* GaAs (F-43m), Ge on Ga's site at the Ga core of the Lomer edge dislocation, Burgers vector 1/2⟨110⟩, line along ⟨110⟩, glide plane (001), core structure: 5/7 ring, one defect per 16.0 Å of line: DFT-r2SCAN (remark: the crystal between the cell's cores is strongly sheared) nearest-neighbour distance of Ge in the bulk, charge state +1 2.46 Å, Löwdin partial charge of Ge in the bulk for the +1 charge state 0.25 e